Computed values

Calculations on orthorhombic In3BP4 (Imm2) (+2.4% (001) biaxial strain, out-of-plane dimension fixed) with PBEsol yield an average DOS within approximately ±0.2 eV of the Fermi level of 0.077 states/eV per atom, a total energy per atom referenced to zero strain of 8.633 meV atom⁻¹ and a half-trace of the in-plane stress tensor (compression negative) of 2.752 GPa. With HSE06, we obtain for tetragonal Sc2Pb (P4/nmm) (using the Sc2Sb cell parameters) an average DOS within approximately ±0.2 eV of the Fermi level of 0.255 states/eV per atom. Calculations on trigonal NaCu2LaAs2 (P-3m1) with optB88-vdW yield an average DOS within approximately ±0.2 eV of the Fermi level of 0.102 states/eV per atom. Calculations on Nb5Te2 (I4/mmm) with r2SCAN+D3(BJ) yield an average DOS within approximately ±0.2 eV of the Fermi level of 0.795 states/eV per atom. Calculations on tetragonal Nb5Mn (P4/mmm) (uniaxial strain ∥ [100]: +2%, transverse dimensions constant) with PBEsol yield an average DOS within approximately ±0.2 eV of the Fermi level of 0.971 states/eV per atom, a total energy per atom referenced to zero strain of 5.347 meV atom⁻¹ and a σ (uniaxial, tension positive) of 5.606 GPa. Calculations on rhombohedral CdBiSeS (R3m) with WC yield an average DOS within approximately ±0.2 eV of the Fermi level of 0.545 states/eV per atom. With LDA, we obtain for tetragonal Pd5SnPb (P4/mmm) an average DOS within approximately ±0.2 eV of the Fermi level of 0.252 states/eV per atom. Calculations on inverse Heusler Mn2CoGe (F-43m) with PBEsol (remark: doubtful) yield an average DOS within approximately ±0.2 eV of the Fermi level of 0.831 states/eV per atom, an average electron speed at the Fermi level of 1.241 10⁵ m/s, a DOS spin polarization near EF of 97.40 % and a maximum local spin moment of 2.640 Bohr magnetons. With PBEsol, we obtain for Sr2FeNbO6 (C2/m) (remark: not the ground state) an average DOS within approximately ±0.2 eV of the Fermi level of 0.173 states/eV per atom, a DOS spin polarization near EF of 16.50 % and a maximum local spin moment of 3.839 Bohr magnetons. Calculations on cubic ZrCu4Cd (F-43m) (using the ZrCu4Zn cell parameters) with HSE12 yield an average DOS within approximately ±0.2 eV of the Fermi level of 0.095 states/eV per atom. Calculations on cubic Al3Ga (Pm-3m) with HISS (remark: doubtful) yield an average DOS within approximately ±0.2 eV of the Fermi level of 0.322 states/eV per atom. Calculations on tetragonal Pb2CdH6 (I4/mmm) with MS2 yield an average DOS within approximately ±0.2 eV of the Fermi level of 0.084 states/eV per atom. With r2SCAN+SOC, we obtain for orthorhombic Ta4Ga3Al (Pmm2) ([001] axis strained uniaxially by +1%) an average DOS within approximately ±0.2 eV of the Fermi level of 0.211 states/eV per atom. With N12, we obtain for hexagonal Hf2Zr2Al3 (P6/mmm) an average DOS within approximately ±0.2 eV of the Fermi level of 0.504 states/eV per atom. With HSE06, we obtain for tetragonal RaCr2Bi2 (I4/mmm) (2 GPa) an average DOS within approximately ±0.2 eV of the Fermi level of 0.323 states/eV per atom and a maximum local spin moment of 3.988 Bohr magnetons. Calculations on orthorhombic La4Au3Ge (Pmm2) with WC yield an average DOS within approximately ±0.2 eV of the Fermi level of 0.892 states/eV per atom. Calculations on monoclinic CoPt3Ni4 (C2/m) with HSE06 yield an average DOS within approximately ±0.2 eV of the Fermi level of 0.336 states/eV per atom, a DOS spin polarization near EF of -27.70 % and a maximum local spin moment of 2.238 Bohr magnetons. With TASK, we obtain for rhombohedral CdZn4Te5 (R-3m) (remark: doubtful) an average DOS within approximately ±0.2 eV of the Fermi level of 0.351 states/eV per atom. Calculations on tetragonal InMn2Rh3 (P4/mmm) with vdW-DF2 yield an average DOS within approximately ±0.2 eV of the Fermi level of 0.716 states/eV per atom, a DOS spin polarization near EF of 61.85 % and a maximum local spin moment of 3.671 Bohr magnetons. Calculations on tetragonal indium bismuthide (P4/nmm) ([110] axis strained uniaxially by -1%) with LDA (remark: doubtful: the k-mesh, or the interpolation on it, may be too coarse) yield an average DOS within approximately ±0.2 eV of the Fermi level of 0.268 states/eV per atom and an average electron speed at the Fermi level of 5.960 10⁵ m/s. With r2SCAN, we obtain for Cu3Se2 (R32) (+2.4% biaxial strain in the (0001) plane) an average DOS within approximately ±0.2 eV of the Fermi level of 0.728 states/eV per atom, a total energy per atom referenced to zero strain of 4.142 meV atom⁻¹ and a half-trace of the in-plane stress tensor (compression negative) of 2.035 GPa. With LAK, we obtain for cubic VCd3 (Pm-3m) an average DOS within approximately ±0.2 eV of the Fermi level of 0.644 states/eV per atom, an average electron speed at the Fermi level of 5.354 10⁵ m/s, a DOS spin polarization near EF of 28.83 % and a maximum local spin moment of 2.809 Bohr magnetons. Calculations on La3Ru2Zn4 (C2/m) with SG4 yield an average DOS within approximately ±0.2 eV of the Fermi level of 0.599 states/eV per atom. With OFR2, we obtain for Ag3CuRu2 (Amm2) an average DOS within approximately ±0.2 eV of the Fermi level of 1.137 states/eV per atom, a DOS spin polarization near EF of -20.78 % and a maximum local spin moment of 0.361 Bohr magnetons.